| Compound | Symmetry | Theory | Result |
|---|---|---|---|
| CaFeV(P<sub>2</sub>O<sub>7</sub>)<sub>2</sub> | P1 | Boltzmann equation in the hybrid HSE06 | coherence fraction κ<sub>C</sub>/κ<sub>L</sub> at 300 K (HSE06, BTE) 10.12 %; mean relative phonon linewidth at 300 K (HSE06) 1.9 % |
| BaSr<sub>2</sub>Y<sub>2</sub>Cu<sub>2</sub>PtO<sub>10</sub> | Cm | Boltzmann equation in the hybrid HSE06 | coherence fraction κ<sub>C</sub>/κ<sub>L</sub> at 300 K (HSE06, BTE) 25.02 %; mean relative phonon linewidth at 300 K (BTE, HSE06) 3.98 % |
| SrCu<sub>2</sub>S<sub>2</sub> | I4<sub>1</sub>/amd | Boltzmann equation in the hybrid HSE06 | coherence fraction κ<sub>C</sub>/κ<sub>L</sub> at 300 K (HSE06, BTE) 10.83 %; max-to-min anisotropy ratio of the phonon thermal conductivity at 300 K from HSE06 BTE calculations 1.00; lowest principal lattice thermal conductivity κ<sub>lat</sub> at T = 300 K with the HSE06 hybrid functional 1.49 W/m·K; mean relative phonon linewidth at 300 K (BTE, HSE06) 3.13 %; average lattice thermal conductivity at 300 K from the Boltzmann transport equation (HSE06) 1.49 W/m·K |
| CuInTeS | I2<sub>1</sub>2<sub>1</sub>2<sub>1</sub> | Boltzmann equation in the hybrid HSE06 | coherence fraction κ<sub>C</sub>/κ<sub>L</sub> at 300 K (HSE06, BTE) 2.08 %; max-to-min anisotropy ratio of the phonon thermal conductivity at 300 K from HSE06 BTE calculations 1.17; lattice thermal conductivity along the least conductive direction at 300 K (BTE, HSE06) 4.22 W/m·K; mean relative phonon linewidth at 300 K (HSE06) 3.0 %; average lattice thermal conductivity at 300 K from the Boltzmann transport equation (HSE06) 4.57 W/m·K |